Crystal, System, Theory, Remark, Harmonic vibrational frequency [cm⁻¹]
bare AlN(10-10), "band of the skeletal bend at Al bonded to four N (mixed with the rock of CH3 bonded to Al and Si; symmetric Si-C stretch of CH3 bonded to Si; the higher in wavenumber of 2 such; one mode per cell) at the reacting site after the step SiMe3(NMe2) → SiMe3* + NMe2*, 0.9 nm² cell", DFT (PBEsol), "the product may have lower forms; less sure, as it couples to atoms that were held", 660